r2SCAN meta-GGA run on amorphous InGaZnO4, O atom (bonded to 3 In and 1 Ga; 2.25 Å from the defect) at an O vacancy holding two H (charge +2; as one H on metal and a hydroxyl; the missing O was bonded to 2 Ga and 1 Zn; nearest metals Ga at 2.0 Å, Zn at 2.1 Å, Ga at 2.5 Å, Ga at 3.1 Å and In at 3.4 Å) (remark: such values missed their lab check; a learned potential made the glass) finished: electric quadrupole coupling constant C_Q of the O-17 nucleus = 1.23 MHz, EFG asymmetry parameter η = 0.55